First-principles data

formula	functional	calculated maximum gap around the Fermi energy [eV]	calculated E<sub>gap</sub> (HOMO-LUMO) [eV]	experiment
rock-salt LiF	DFT-LDA	8.592	8.592	band gap = 13.7 eV (single crystal, direct)